First-principles data

| formula | system | method | remark | result |
|---|---|---|---|---|
| amorphous InGaZnO4 | rhenium replacing gallium (Re(Ga)), mean over sites | HSE06 hybrid DFT | this method failed its lab check; a learned potential made the glass | (2+/3+) triple donor level above the valence band 1.77 eV; (2+/3+) triple donor level below the conduction band 0.92 eV; (1+/2+) double donor level above the valence band 2.52 eV; (1+/2+) double donor level below the conduction band 0.17 eV; (0/2+) transition level above the valence band 2.77 eV; (0/2+) transition level below the conduction band -0.10 eV |
| Ge48Se52 glass | - | r2SCAN with HSE06's shift | a learned potential made the glass | RI at 1550 nm 3.400 |
| Sc40O60 glass (at.%) | C interstitial, averaged over sites, E_F = E_VBM, μ_C = E(graphite) per atom | r2SCAN meta-GGA | the same calculation in HSE06 failed its lab check; a learned potential made the glass | formation energy for q = +4 -5.20 eV; formation energy for q = +3 -2.38 eV; formation energy for q = +2 -1.00 eV; formation energy for q = +1 1.83 eV; formation energy for q = 0 4.44 eV; formation energy for q = -1 7.09 eV |
| B28C72 glass (ρ = 2.901 g/cm³) | - | r2SCAN+rVV10 | a learned potential made the glass | average Z*(B) 1.26 e; average Z*(C) -0.49 e |